O interstitial near the amorphous HfO₂/amorphous SiO₂ interface, 1.0 Å into amorphous HfO₂ from interface 2, bonded to 2 Hf + 1 O at charge +2 and to 2 Hf + 1 Si at charge -2 | HISS (remark: one site in one model; a metastable level in HSE06; the same calculation in HSE06 missed its lab check) | transition level above valence band of amorphous HfO2 (+2/+1) 2.15 eV
RuTi in Pm3̄m, indium-on-ruthenium substitution | PBEsol on r2SCAN geometries (remark: not checked against measurements) | solution energy (against bulk In and bulk Ru) 2.12 eV
amorphous SiO₂ terminated with 2.1 OSiMe3 and 2.1 OH per nm², Br atom (bonded to Hf; Br-Hf 2.50 Å; one of 2 alike) of intact adsorbed HfBr4, θ = 0.69 nm⁻² | PBEsol ΔSCF on r2SCAN+rVV10 geometries (remark: its lab check passed, but had no case like this; one small patch, and a learned potential made the glass; the surface is metastable, as it has a lower form) | core-level Br 3d5/2 binding energy (from the vacuum level of the adsorbate-free surface, calibrated to one measured line) 73.75 eV
gaseous HfCp2Cl2, name: dichlorobis(cyclopentadienyl)hafnium | G0W0@ωB97X-D3(BJ)//ωB97X-D3(BJ) (remark: not checked against measurements) | binding energy of occupied level 13 (counted from the highest, with levels of like energy grouped) 23.0 eV | binding energy of occupied level 14 (counted from the highest, with levels of like energy grouped) 23.2 eV | binding energy of occupied level 15 (counted from the highest, with levels of like energy grouped) 27.5 eV
Au at an Ta site in a-Ir₄₅Ta₅₅, avg. over sites | PBEsol on r2SCAN geometries (remark: the same calculation in r2SCAN missed its lab check; a learned potential made the glass; only 1 site gave a value; sites were chosen for an easy hop of the host's atom) | activation energy of the vacancy hop relative to Ta's own (barrier difference less binding) -0.56 eV
fluorinated wurtzite ZnO(101̄0) with 11.9 F/nm², ligand transfer F* + TaCl5 → Cl* + TaFCl4, which hands Cl to a top Zn atom (originally bonded to 4 F and 1 O), 1.34 nm² supercell | ωB97M-V//r2SCAN+rVV10 (remark: r2SCAN+rVV10 missed its lab check on barriers; a higher saddle may lie on the way; a lower path may exist; a more strongly bound state lies off this path; the surface is metastable, as it has a lower form) | overall barrier (largest rise from any state to a later one, desorption included) 1.27 eV
non-crystalline In-Ga oxide of metal composition In:Ga = 1:2, O atom (bonded to 1 In and 2 Ga at 1.88 to 2.06 Å), melt-quench model no. 8, without defects | r2SCAN with semicore states (remark: such values missed their lab check; a learned potential made the glass) | quadrupole coupling C_Q of ¹⁷O 5.73 MHz
reaction HCl* → Cl* + H* on Ni-terminated δ-Ni2Si(100) (axes b < a < c) precovered with 2.9 PF3 per nm², supercell area of 1.05 nm² | rev-vdW-DF2 | Cl-H distance in the transition state (breaking bond) 1.39 Å | magnitude of the transition state's imaginary frequency (rigid slab) 184 cm-1 | net Bader charge on the adsorbate in the transition state -0.07 e | zero-point correction to the forward barrier -0.09 eV
non-crystalline In-Zn oxide of metal composition In:Zn = 1:1, O atom (bonded to 2 In and 1 Zn; 1.82 Å from the defect) at interstitial H (charge -1; as a hydroxyl; nearest metals Zn at 2.5 Å, Zn at 2.6 Å, Zn at 2.7 Å, In at 2.9 Å and Zn at 3.2 Å) | DFT-r2SCAN (remark: such values missed their lab check; a learned potential made the glass; it may ionize in a larger cell; metals trap two of the electrons, and in HSE06 such forms are almost never as stable as charge +1) | quadrupole coupling C_Q of ¹⁷O 3.27 MHz | field-gradient asymmetry η 0.10
amorphous GeS2, reaction Ge-S + H2 → Ge-H + H-S of one molecule with one Ge-S bond, at one 2.26 Å bond picked as typical, with the attacked Ge bonded to 4 S, and the leaving S to 2 Ge at an angle of 82° to the bond | r2SCAN+rVV10 (remark: this method missed its lab check on reaction energies; a learned potential made the glass) | reaction energy (from the free gas and the empty glass, negative if favourable) 0.32 eV
SiO₂/Si₃N₄, Si atom (bonded to 1 O at 1.62 Å and 3 N at 1.68 to 1.77 Å; bonded to the added O; 2.2 Å into the amorphous Si3N4 from the interface) at interstitial O (charge 0; 2.4 Å into the amorphous Si3N4 from the interface) in a stack | r2SCAN ΔSCF on HSE06 geometries (remark: atoms' shifts narrowly missed their lab check; one small model of the interface; atoms move off their sites; the frozen core made Si's shifts 12% too large in test molecules) | core-level Si 2p binding-energy shift (relative to the same atom without the defect) -0.41 eV
CdTe (cadmium telluride), zirconium-on-cadmium substitution, spin-polarized, total moment 0 μB at charge state +2 and 1 μB at charge state +1 | DFT-HSE06 | mass-weighted displacement ΔQ between the charge states (+2/+1) 3.03 amu^½ Å | largest displacement of an atom between the charge states (+2/+1) 0.07 Å